ordered Sn0.75Ge0.25O2 (#71)
functional: r²SCAN
mass density: 6.77 g/cc
energy above the lowest-energy combination of other phases: 35 meV/atom
E_coh per atom: 4.85 eV per atom

Li2CaGd3Ru2O12 (#1)
functional: r²SCAN
mass density: 6.67 g/cc
energy above the lowest-energy combination of other phases: 8 meV/atom
E_coh per atom: 5.73 eV per atom

CoIr8 (#139)
functional: r²SCAN
mass density: 21.18 g/cc
energy above the lowest-energy combination of other phases: 25 meV/atom
E_coh per atom: 6.83 eV per atom
electronic density of states at the Fermi level N(EF): 0.93 per eV per atom

Bi3InS6 (#160)
functional: r²SCAN+rVV10
mass density: 6.16 g/cc
energy above the lowest-energy combination of other phases: 42 meV/atom
E_coh per atom: 3.37 eV per atom

Rb2GeSe3 (C2/m)
functional: r²SCAN+rVV10
mass density: 3.96 g/cc
energy above the lowest-energy combination of other phases: -24 meV/atom
E_coh per atom: 3.33 eV per atom

Sc2OsRh (#225)
functional: r²SCAN
mass density: 9.67 g/cc
energy above the lowest-energy combination of other phases: 22 meV/atom
E_coh per atom: 6.15 eV per atom
electronic density of states at the Fermi level N(EF): 0.48 per eV per atom

Ti2GaO (#194)
functional: r²SCAN
mass density: 5.92 g/cc
energy above the lowest-energy combination of other phases: 106 meV/atom
E_coh per atom: 5.35 eV per atom
electronic density of states at the Fermi level N(EF): 0.61 per eV per atom

Mn8Ni9Al18Sb (C2/m)
functional: r²SCAN
mass density: 5.51 g/cc
energy above the lowest-energy combination of other phases: 81 meV/atom
E_coh per atom: 4.17 eV per atom
electronic density of states at the Fermi level N(EF): 0.42 per eV per atom

Ir16Si15Sb (#8)
functional: r²SCAN
mass density: 12.96 g/cc
energy above the lowest-energy combination of other phases: 22 meV/atom
E_coh per atom: 6.52 eV per atom
electronic density of states at the Fermi level N(EF): 0.34 per eV per atom

Sc17Ir6ReO36 (#1)
functional: r²SCAN
mass density: 6.34 g/cc
energy above the lowest-energy combination of other phases: 140 meV/atom
E_coh per atom: 6.57 eV per atom

KPt6TlB2 (P6/mmm)
functional: r²SCAN+rVV10
mass density: 15.52 g/cc
energy above the lowest-energy combination of other phases: -19 meV/atom
E_coh per atom: 5.57 eV per atom
electronic density of states at the Fermi level N(EF): 0.24 per eV per atom

Pt5AuS8 (#216)
functional: r²SCAN
mass density: 9.17 g/cc
E_coh per atom: 4.29 eV per atom
electronic density of states at the Fermi level N(EF): 0.408 per eV per atom